DFT results

We ran HSE06 on the (110) surface of antimony thiophosphate (space group C2221, #20) (5.4 Å thin film) and found that its electron affinity (EA) is 3.35 eV.
When the (010) surface of Sr2SiO4 (space group Fddd) (10.2 Å film) is calculated with PBEsol, the electron affinity (EA) is 2.22 eV.